{"compound": "trigonal LuLa2S3", "space_group": "P-3m1", "method": "r²SCAN", "electronic DOS at the Fermi energy [per eV per atom]": 0.48}
{"compound": "rhombohedral InPo", "space_group": "R3m", "method": "r2SCAN+rVV10", "electronic DOS at the Fermi energy [per eV per atom]": 0.003}
{"compound": "trigonal PtIrLa2", "space_group": "P-3m1", "method": "r²SCAN", "electronic DOS at the Fermi energy [per eV per atom]": 0.63}
{"compound": "tetragonal Ni9Fe2W", "space_group": "P4/mmm", "method": "r²SCAN", "electronic DOS at the Fermi energy [per eV per atom]": 0.50}
{"compound": "CaThRh4", "space_group": "F-43m", "method": "r²SCAN", "electronic DOS at the Fermi energy [per eV per atom]": 0.51}
{"compound": "monoclinic VHSe", "space_group": "P21/m", "method": "r2SCAN+rVV10", "electronic DOS at the Fermi energy [per eV per atom]": 0.14}
{"compound": "tetragonal Ho2SbO2", "space_group": "I4/mmm", "method": "r²SCAN", "electronic DOS at the Fermi energy [per eV per atom]": 0.12}
{"compound": "tetragonal Y5GeS4", "space_group": "I4/m", "method": "r²SCAN", "electronic DOS at the Fermi energy [per eV per atom]": 0.34}
{"compound": "Ba3Ru4Ga4", "space_group": "I-43m", "method": "r²SCAN", "electronic DOS at the Fermi energy [per eV per atom]": 0.30}
{"compound": "La4Ru2Pd", "space_group": "Fdd2", "method": "r²SCAN", "electronic DOS at the Fermi energy [per eV per atom]": 0.61}
{"compound": "hexagonal Re5Pr12C15", "space_group": "P-62m", "method": "r²SCAN", "electronic DOS at the Fermi energy [per eV per atom]": 0.21}
{"compound": "orthorhombic Zr6ZnN4", "space_group": "Cmcm", "method": "r²SCAN", "electronic DOS at the Fermi energy [per eV per atom]": 0.34}